Calculated properties

crystal  symmetry  theory  remark  energy of mixing from CeO2 and ZrO2 in the Fm-3m structure [meV/atom]
CeZr₃O₈ (cerium zirconium oxide)  Pm-3m  r2SCAN meta-GGA  doubtful: the cell and its end members may not have kept one structure  36.67